Calculated properties

r²SCAN+SOC predicts that Zr4S5SeTe2 [#6] has a near-Fermi-level density of states (DOS, window half-width ≈ 0.4 eV) of 0.142 states/eV per atom.
DFT-HSE06 gives the Ti_Co defect in CaF2-type CoSi2 (1 of 8 replaced) a near-Fermi-level density of states (DOS, window half-width ≈ 0.4 eV) of 0.206 states/eV per atom.
DFT-PBEsol predicts that the V_Ga^{0} defect in Hf2Ga2Al [#127] (40 atoms/cell) has a near-Fermi-level density of states (DOS, window half-width ≈ 0.4 eV) of 0.472 states/eV per atom.
r²SCAN+rVV10 predicts that vanadium at the Pd position (site 2 of 2) in D022 NbPd3 (1 of 27 replaced) has a near-Fermi-level density of states (DOS, window half-width ≈ 0.4 eV) of 0.529 states/eV per atom, a degree of spin polarisation around E_F of 2.34 %, a net spin magnetic moment per cell of 3.764 μ_B and a largest local magnetic moment (spin contribution) of 2.297 μ_B.
DFT-PBEsol predicts that vanadium at the Nb position (site 1 of 2) in Ti5Nb3N8 [#2] (1 of 6 replaced) has a near-Fermi-level density of states (DOS, window half-width ≈ 0.4 eV) of 0.455 states/eV per atom, a degree of spin polarisation around E_F of 2.14 %, a net spin magnetic moment per cell of 0.458 μ_B and a largest local magnetic moment (spin contribution) of 0.441 μ_B.
DFT-HSE06 gives W substituting for Ca in CaYPd4In2 [P-6m2] (1 in 4) a near-Fermi-level density of states (DOS, window half-width ≈ 0.4 eV) of 0.443 states/eV per atom.
vdW-DF-cx predicts that the V_Ir^{0} defect (site 2 of 3) in La2Ir4CuSi3 [#115] (30 atoms/cell) has a near-Fermi-level density of states (DOS, window half-width ≈ 0.4 eV) of 0.525 states/eV per atom.
BEEF-vdW predicts that Ge substituting for P in CsGaP [Immm] (1 in 10) has a near-Fermi-level density of states (DOS, window half-width ≈ 0.4 eV) of 0.255 states/eV per atom.
DFT (LDA) gives the V_N^{0} defect (site 3 of 4) in Ga3Al3N4P2 [#156] (36 atoms/cell) a near-Fermi-level density of states (DOS, window half-width ≈ 0.4 eV) of 0.124 states/eV per atom.
DFT-HSE06 predicts that the Ge_Ga^{0} defect (4-fold site) in Sr2Zn4Ga3Ge [#21] (30 atoms/cell) has a near-Fermi-level density of states (DOS, window half-width ≈ 0.4 eV) of 0.292 states/eV per atom.
DFT-HSE06 gives the O_i^{0} defect in ZrPd9Sb2 [#123] (24 atoms/cell) a near-Fermi-level density of states (DOS, window half-width ≈ 0.4 eV) of 0.326 states/eV per atom.
optB86b-vdW predicts that the Te_Ir defect in Ba2IrO4 [#139] (1 of 5 replaced) has a near-Fermi-level density of states (DOS, window half-width ≈ 0.4 eV) of 0.389 states/eV per atom.
r²SCAN-L predicts that YAu2GaAl [P4/nmm] has a near-Fermi-level density of states (DOS, window half-width ≈ 0.4 eV) of 0.441 states/eV per atom.
DFT-HSE06 gives Mo8P5 [#6] a near-Fermi-level density of states (DOS, window half-width ≈ 0.4 eV) of 0.411 states/eV per atom.
DFT-HSE06 predicts that LaAg6Al2 [#123] has a near-Fermi-level density of states (DOS, window half-width ≈ 0.4 eV) of 0.369 states/eV per atom.
BEEF-vdW predicts that Ni4CuRhAl8 [#65] has a near-Fermi-level density of states (DOS, window half-width ≈ 0.4 eV) of 0.696 states/eV per atom.
DFT-r2SCAN predicts that vanadium at the Mo position in Zr2MoCu [#225] (1 of 8 replaced) has a near-Fermi-level density of states (DOS, window half-width ≈ 0.4 eV) of 0.706 states/eV per atom, a degree of spin polarisation around E_F of -2.19 % and a largest local magnetic moment (spin contribution) of 2.419 μ_B.
HISS predicts that the Sb_Ge defect in PdGeSe4 [#2] (1 of 6 replaced) has a near-Fermi-level density of states (DOS, window half-width ≈ 0.4 eV) of 0.186 states/eV per atom.
DFT-HSE06 gives the Sn_Nb defect in NbS [#164] (1 of 18 replaced) a near-Fermi-level density of states (DOS, window half-width ≈ 0.4 eV) of 0.460 states/eV per atom.
DFT-HSE06 predicts that the As_N defect (site 3 of 5) in InGa5N5Sb [#156] (1 of 15 replaced) has a near-Fermi-level density of states (DOS, window half-width ≈ 0.4 eV) of 0.101 states/eV per atom.
DFT-HSE06 gives Ir substituting for Co (next to 4 Al and 4 Co) in Co3Al [Fm-3m] (1 in 24) a near-Fermi-level density of states (DOS, window half-width ≈ 0.4 eV) of 0.400 states/eV per atom, a degree of spin polarisation around E_F of -44.56 %, a net spin magnetic moment per cell of 41.7 μ_B and a largest local magnetic moment (spin contribution) of 2.330 μ_B.
DFT-HSE06 gives Ag3Cu2Al5 [#8] a near-Fermi-level density of states (DOS, window half-width ≈ 0.4 eV) of 0.212 states/eV per atom.
DFT-PBEsol predicts that the Y_Hf defect in HfCuGe2 [#129] (1 of 8 replaced) has a near-Fermi-level density of states (DOS, window half-width ≈ 0.4 eV) of 0.386 states/eV per atom.
AM05 gives the V_Co^{0} defect in YCo2P2 [#164] (30 atoms/cell) a near-Fermi-level density of states (DOS, window half-width ≈ 0.4 eV) of 0.682 states/eV per atom.
GAM predicts that Y4HfC3N2 [Cm] has a near-Fermi-level density of states (DOS, window half-width ≈ 0.4 eV) of 0.493 states/eV per atom and an excess enthalpy over a mechanical mixture of I4/m Y4HfN5 and I4/m Y4HfC5 of 1.482 meV atom⁻¹.
r²SCAN+SOC predicts that the Al_Mg defect (site 2 of 3) in Ba2Mg4GaSn3 [#21] (1 of 12 replaced) has a near-Fermi-level density of states (DOS, window half-width ≈ 0.4 eV) of 0.285 states/eV per atom.
DFT-HSE06 predicts that the Ti_Y defect in YAg2Si2 [#139] (1 of 5 replaced) has a near-Fermi-level density of states (DOS, window half-width ≈ 0.4 eV) of 0.198 states/eV per atom, a degree of spin polarisation around E_F of 3.20 % and a largest local magnetic moment (spin contribution) of 1.189 μ_B.
DFT-PBEsol predicts that MgPd5AlGa [Fmm2] has a near-Fermi-level density of states (DOS, window half-width ≈ 0.4 eV) of 0.350 states/eV per atom and an excess enthalpy over a mechanical mixture of I4/mmm MgPd5Al2 and I4/mmm MgPd5Ga2 of -1.203 meV atom⁻¹.
HISS gives YRu2Zn2C [#123] a near-Fermi-level density of states (DOS, window half-width ≈ 0.4 eV) of 0.316 states/eV per atom.
DFT-PBEsol predicts that Re substituting for Ti in TiRh3 [Pm-3m] (25% Re) has a near-Fermi-level density of states (DOS, window half-width ≈ 0.4 eV) of 0.682 states/eV per atom.
DFT-HSE06 predicts that a neutral O vacancy (next to 1 Mn, 1 Sb and 1 Sn) in MnSn2SbO8 [Cmmm] (24-atom cell) has a near-Fermi-level density of states (DOS, window half-width ≈ 0.4 eV) of 0.000 states/eV per atom, a net spin magnetic moment per cell of 8 μ_B and a largest local magnetic moment (spin contribution) of 3.523 μ_B.
DFT (LDA) predicts that W substituting for Zr (12-fold site) in Zr3Cu4Si4 [C2/m] (1 in 9) has a near-Fermi-level density of states (DOS, window half-width ≈ 0.4 eV) of 0.435 states/eV per atom.